Simulation summary

## Ir3HfSc2 (#123)
PET-OMAD-S (machine-learned potential) results
lowest optical-branch frequency at the BZ center (negative for an imaginary mode): 69.57 cm^-1

## BiAlO3, (100) film, about 8 Å thick (on the ordered crystal's own axes), with Y for the outermost Bi
GGA-PBEsol results
E_vac − E_VBM: 5.97 eV

## Ag6Y2Ca (#191), (10-10) facet, film 21.0 angstroms in thickness
optPBE-vdW results
remark: doubtful: it includes the strain energy of another functional's geometry
surface energy per unit area: 1.04 J m-2

## Co5Mn3 (#25)
GGA-PBEsol results
remark: doubtful
magnetic moment: 0.51 μB/atom